formula & case & theory & remark & Eb(H) referenced to H interstitial 6.0 Å inside a-InGaZnO4, bound > 0, EF = EV of a-InGaZnO4 [eV] & H binding energy relative to interstitial H 6.0 Å into a-InGaZnO4, positive if bound, EF at midgap of a-InGaZnO4 [eV] \\
\hline
N substituting for O, with H added, near the a-SiO2/a-InGaZnO4 interface & d_int = 3.0 Å (in a-InGaZnO4, from interface #1) & HSE06 & one site in one model; includes a wider rearrangement of the stack; an unsure charge correction; the passivant doesn't stay bonded at the defect; not checked against measurements & 0.18 & 0.18 \\